DFT results

Crystal & System & Method & Remark & Nuclear quadrupole coupling constant C_Q of ¹⁷O [MHz] \\
\hline
amorphous InGaZnO$_4$ with a low mass density of 5.24 g cm⁻³ & O atom (bonded to 2 In and 2 Zn; 3.64 Å from the defect) at interstitial H (charge +1; as a hydroxyl; nearest metals Zn at 2.5 Å, Zn at 2.5 Å, In at 2.8 Å, In at 2.8 Å and Ga at 2.9 Å) & LAK on r2SCAN geometries & such values missed their lab check; a learned potential made the glass; includes a lasting rearrangement of the glass & -1.82 \\